r²SCAN+rVV10 run on orthorhombic indium oxide bromide (InOBr) (Pmmn, orthorhombic), (001) surface finished: EA (slab functional) = 4.89 eV, ionisation energy IE at the slab's level of DFT = 7.52 eV
r²SCAN+rVV10 run on tetragonal ordered CuBr₀.₅Cl₀.₅ (I-42d, tetragonal) finished: magnetic moment = 0.0 μB/atom
r2SCAN run on tetragonal TiCoGa₅ (P4/nmm, tetragonal) finished: mean atomic volume = 15 Å3/atom
r2SCAN run on Sr3CuAl5 (P-62m) finished: mean atomic volume = 27 Å3/atom
HSE06 defect energies in mass-action equilibrium run on CuScO2, doped with 10^19 cm⁻³ Mg, grown at 780 °C with anion share 0.75 and copper share 1 (remark: in holes, at the solubility limit) finished: log₁₀ of the upper limit on doping in cm⁻³ = 18.50
PBEsol run on C-face 3C-SiC(111) with a mixed termination of 1/3 CCH, 1/3 CN and 1/3 H under +0.8% strain finished: energy of grafting = 0.233 eV per site
r2SCAN run on DyNiB4 (I4/mmm) (remark: 4f moments left out) finished: magnetic moment = 0.0 μB/atom
r²SCAN+U run on trigonal PbMn₂O₆ (P-31m, trigonal) finished: maximum local magnetic moment = 2.55 Bohr magnetons, J_s = 0.00 T, energy advantage of parallel spin alignment over the best alternative arrangement = -1 meV per magnetic atom
r²SCAN run on Si, doped with 10^18.6 cm⁻³ B, grown at 1125 °C (remark: an upper limit) finished: log₁₀(compensating charge density/cm⁻³) = 12
r2SCAN run on (111) cubic Y₂NiRh surface (Fm-3m, cubic), no spin finished: E_surf = 1.3 J/m²
r2SCAN run on orthorhombic trinickel boride (Ni₃B) (Pnma, orthorhombic) finished: calculated E_gap = 0.0 eV [lab value: band gap 0 eV (a metal, no gap)]
r²SCAN+rVV10 run on hexagonal Zn₃BN₃ (P6₃/mmc, hexagonal) finished: magnetic moment = 0.0 μB/atom